Calculated properties

DFT (PBE) gives C54 TiSi2 in Fddd a density of states within about 0.2 eV of the Fermi level of 0.365 states/eV per atom. HSE06@PBE predicts that an atomically thin sheet of In2SeS in R3m (N = 2 layers) (remark: doubtful) has an ionization energy of 6.1 eV.